{"compound": "Hf3ZrO2", "space_group": "C2/m", "method": "r2SCAN", "atomic volume [Å³ per atom]": 15.4}
{"compound": "V4Co4SiGe3", "space_group": "P-43m", "method": "SevenNet-l3i5 (machine-learned potential)", "atomic volume [Å³ per atom]": 14.0}
{"compound": "strontium hexafluorogermanate", "space_group": "Immm", "method": "r2SCAN", "atomic volume [Å³ per atom]": 18.6}
{"compound": "Nb3MoCo3", "space_group": "P6mm", "method": "PET-OMat-S (machine-learned potential)", "atomic volume [Å³ per atom]": 14.4}